Calculated properties

## fivefold-coordinated site on GaF₃(011̄2), reaction Ga* + 3 F* + SiI4(g) → Ga vacancy + GaF2I(g) + SiFI3(g) at a top Ga atom (originally bonded to 5 F), periodic surface cell, 2.01 nm² in area
r2SCAN+rVV10 results
remark: this method missed its lab check on which materials etch
overall reaction energy per atom removed: 3.54 eV

## surface-fluorinated α-Al₂O₃(0001), 10.2 F nm⁻², reaction Al* + 3 F* + SiI4(g) → Al vacancy + AlF2I(g) + SiFI3(g) at a top Al atom (originally bonded to 3 F and 3 O), on a reconstructed surface, cell area 1.37 nm²
rev-vdW-DF2//r2SCAN+rVV10 results
remark: r2SCAN+rVV10 missed its lab check on which materials etch; the starting site has a lower form; the surface has many rebuilt forms, and lower ones may exist
overall reaction energy per atom removed: 3.87 eV